{"compound": "W3Ta3C2N", "space_group": "P3, trigonal", "method": "PBE", "calculated band gap [eV]": 0.00}
{"compound": "Al6GaAs6Sb", "space_group": "R3m, rhombohedral", "method": "PBEsol", "calculated band gap [eV]": 0.16}
{"compound": "LiNbO3-type TaLiO3", "method": "HSE06@PBE", "calculated band gap [eV]": 5.65, "expt.": "band gap 4.7 eV"}
{"compound": "Sn2CuAg5", "space_group": "Pmm2, orthorhombic", "system": "under biaxial strain of -1% in the (100) plane", "method": "revTPSS", "calculated band gap [eV]": 0.00}
{"compound": "PbSi2CGe2", "space_group": "Cm, monoclinic", "system": "with the lattice vectors of SnSi2CGe2", "method": "RPBE", "calculated band gap [eV]": 0.00}
{"compound": "CuRu", "space_group": "C2/m, monoclinic", "method": "PBE", "calculated band gap [eV]": 0.00}
{"compound": "cubic Cs3Sb", "system": "+2.4% (110) biaxial strain, out-of-plane dimension fixed", "method": "PBE", "calculated band gap [eV]": 0.46, "expt.": "unstrained Cs3Sb (DO3, Fm-3m): band gap 1.6 eV"}
{"compound": "Mg4As2O9", "space_group": "P-3, trigonal", "method": "HSE03", "calculated band gap [eV]": 2.71}